Simulation summary

| Compound | System | Theory | Remark | Average bond length in cation layer 1 from the positive polar surface [Å] | Average bond length in cation layer 2 from the positive polar surface [Å] | Average bond length in cation layer 3 from the positive polar surface [Å] | Average bond length in cation layer 4 from the positive polar surface [Å] | Average bond length in cation layer 5 from the positive polar surface [Å] | Average bond length in cation layer 6 from the positive polar surface [Å] |
|---|---|---|---|---|---|---|---|---|---|
| a free-standing (101) film of 8 cation layers cut from polar orthorhombic (Pca21) ZrO2 | polar axis c, with 1 × (O added as a peroxide) on each face per 37 Å² cell | r2SCAN+rVV10 | not checked against measurements; it may have no barrier to the lower form; only metastable | 2.086 | 2.123 | 2.138 | 2.125 | 2.126 | 2.138 |
| freestanding (011)-oriented Hf0.5Zr0.5O2 thin film 8 cation layers thick, cut from the ferroelectric orthorhombic Pca2_1 phase | P along c, Hf and Zr ordered on alternate planes, F⁻ adsorption on the positive side and F-for-O substitution on the negative side, 2 of each per 37 Å² | r2SCAN+rVV10 | not checked against measurements; it may have no barrier to the lower form; only metastable | 2.076 | 2.134 | 2.134 | 2.151 | 2.155 | 2.145 |